Computed values

When substitutional Cl on the S site (site 3 of 3) in WReS₃Te (P2₁/m) (1 in every 12 substituted) is calculated with r2SCAN+rVV10, the density of states within about 0.4 eV of the Fermi level is 0.349 states/eV per atom.

We ran r²SCAN on a nanosheet of TaWTe₄ and found that its density of states within about 0.4 eV of the Fermi level is 0.473 states/eV per atom.

We ran GGA-PBEsol on neutral antisite As on the Re sublattice in Re₃As₂S₃ (P6̄2m) (24 atoms per supercell) and found that its density of states within about 0.4 eV of the Fermi level is 0.567 states/eV per atom.

We ran LDA on a neutral Ca interstitial in CaBe2Ge2 (P4/nmm) (30-atom cell) and found that its density of states within about 0.4 eV of the Fermi level is 0.158 states/eV per atom.

When Ti2NbTa2C5 (R3m) is calculated with TPSS, the density of states within about 0.4 eV of the Fermi level is 0.305 states/eV per atom.

We ran LAK on Ag substituting for Ir (next to 3 Ni, 1 Ru and 6 Si) in RuIr3Ni2Si3 (P3m1) (1 in 12) and found that its density of states within about 0.4 eV of the Fermi level is 0.642 states/eV per atom.

When CoPdAs (Pnma) is calculated with GGA-PBE, the density of states within about 0.4 eV of the Fermi level is 0.486 states/eV per atom.

We ran GGA-PBE on Hf substituting for Zr in ZrRuP (Pnma) (25% Hf) and found that its density of states within about 0.4 eV of the Fermi level is 0.544 states/eV per atom.

We ran PBE+SOC on substitutional Y on the Zr site in ZrTi₂ (P6/mmm) (Y doping level: 25%) and found that its density of states within about 0.4 eV of the Fermi level is 1.104 states/eV per atom.

We ran r2SCAN+rVV10 on CaCuP (P63/mmc) (remark: doubtful: the average over energy may be far from the value at the Fermi level itself, and can even change the other way) and found that its density of states within about 0.4 eV of the Fermi level is 0.172 states/eV per atom.

When Sc₃BIn (R3̄m) is calculated with PW91 (remark: doubtful), the density of states within about 0.4 eV of the Fermi level is 0.830 states/eV per atom.

When NbWS₄ (P6̄m2) is calculated with LDA (remark: doubtful), the density of states within about 0.4 eV of the Fermi level is 0.372 states/eV per atom.

We ran r²SCAN on HfWFe₄ (P6₃mc) and found that its density of states within about 0.4 eV of the Fermi level is 0.923 states/eV per atom, its spin polarisation near the Fermi level is 22.61 % and its largest spin moment on one atom is 2.384 μB.

When substitutional Si on the Al site in B2 ruthenium aluminide (Pm3̄m) (1 in every 16 substituted) is calculated with revTPSS, the density of states within about 0.4 eV of the Fermi level is 0.692 states/eV per atom.

When ZnCd₃O₄ (Pm3̄m) is calculated with GGA-PBEsol, the density of states within about 0.4 eV of the Fermi level is 0.048 states/eV per atom.

When substitutional Si on the C site in Zr₂CSn MAX phase (1 in every 8 substituted) is calculated with GGA-PBEsol, the density of states within about 0.4 eV of the Fermi level is 0.397 states/eV per atom.

When a neutral Mn vacancy in C1b MnPtSb (24 atoms per supercell) is calculated with r²SCAN, the density of states within about 0.4 eV of the Fermi level is 0.401 states/eV per atom, the spin polarisation near the Fermi level is 18.97 %, the net spin moment of the cell is 27.83 μB and the largest spin moment on one atom is 4.100 μB.

When N substituting for S (site 4 of 4) in WMo2ReS8 (Imm2) (12.5% N) is calculated with PBE+D3(BJ), the density of states within about 0.4 eV of the Fermi level is 0.098 states/eV per atom.

We ran r²SCAN on SnSi₅C₃Ge₃ (Cm) and found that its density of states within about 0.4 eV of the Fermi level is 0.091 states/eV per atom.

We ran LDA on NbW₂MoSi₈ (P2/m) and found that its density of states within about 0.4 eV of the Fermi level is 0.213 states/eV per atom.

When AgCu₂Sn (Amm2) is calculated with MS2, the density of states within about 0.4 eV of the Fermi level is 0.257 states/eV per atom.

We ran SCAN on HfMo₂ (Fd3̄m) and found that its density of states within about 0.4 eV of the Fermi level is 0.549 states/eV per atom.

We ran r²SCAN on substitutional Na on the Sr site in Li₂Sr (Fd3̄m) (1 in every 16 substituted) and found that its density of states within about 0.4 eV of the Fermi level is 0.712 states/eV per atom.

When substitutional Ga on the Al site (next to 8 Al and 4 Cu) in Al₂Cu (Cmcm) (1 in every 24 substituted) is calculated with r2SCAN+D4, the density of states within about 0.4 eV of the Fermi level is 0.318 states/eV per atom.

We ran MS2 on a neutral Ga vacancy (next to 6 Ga) in Ga₁₃C₂ (R3̄m) (30 atoms per supercell) (remark: doubtful) and found that its density of states within about 0.4 eV of the Fermi level is 0.340 states/eV per atom.

When a nanosheet of WVSe₂S₂ is calculated with r²SCAN (remark: doubtful), the density of states within about 0.4 eV of the Fermi level is 0.452 states/eV per atom.

When substitutional Nb on the Ta site in TaWS₃Se (P3m1) (Nb doping level: 25%) is calculated with PBE+D3(BJ), the density of states within about 0.4 eV of the Fermi level is 0.351 states/eV per atom.

We ran GGA-PBEsol on TiMo3CN3 (P3m1) and found that its density of states within about 0.4 eV of the Fermi level is 0.453 states/eV per atom.

We ran GGA-PBEsol on substitutional Ti on the vanadium site in Zr₃VC₄ (Pm3̄m) (1 in every 4 substituted) and found that its density of states within about 0.4 eV of the Fermi level is 0.301 states/eV per atom.

We ran r²SCAN on ZrNb₃Si₂C₆ (P3m1) and found that its density of states within about 0.4 eV of the Fermi level is 0.261 states/eV per atom.

When Rb2Sc2Bi2S (I4/mmm) is calculated with GGA-PBE, the density of states within about 0.4 eV of the Fermi level is 0.286 states/eV per atom.

We ran GGA-PBE on substitutional P on the C site (next to 6 Zr) in Hf₃Zr₂C₅ (R3̄m) (P doping level: 6.67%) and found that its density of states within about 0.4 eV of the Fermi level is 0.161 states/eV per atom.